Simulation summary

Compound & Symmetry & Method & Result \\
\hline
ordered Mg0.75Hg0.25Te & P-43m, #215 & DFT-HSE06 & polycrystalline shear modulus in the Voigt-Reuss-Hill approximation 13.89 GPa; Young's modulus (Voigt–Reuss–Hill average) 37.14 GPa; C11 49.31 GPa; C12 32.35 GPa; C44 19.33 GPa; Poisson's ratio νH in the Hill approximation 0.337 \\
Ga4As2PBi & P-42m, #111 & PET-OMat-S+D3(BJ) (machine-learned potential) & polycrystalline shear modulus in the Voigt-Reuss-Hill approximation 36.30 GPa; Young's modulus (Voigt–Reuss–Hill average) 90.73 GPa; frequency of the highest optical mode at Γ in the computed cell 314.7 cm-1; ΔE_mix vs. P-43m Ga4As3Bi and P-43m Ga4P3Bi 3.175 meV per atom; Poisson's ratio νH in the Hill approximation 0.250; polycrystalline longitudinal sound velocity 4.368 km/s \\